[RPBE at r2SCAN's lattice] MgO (space group Fm-3m), N on O's site next to Na on Mg's site, charge +4, Cs symmetry: mean distance from N to 3 O neighbours (for the defect's N) = 1.457 Å, mean distance from Na to 3 O neighbours (for the defect's Na) = 2.095 Å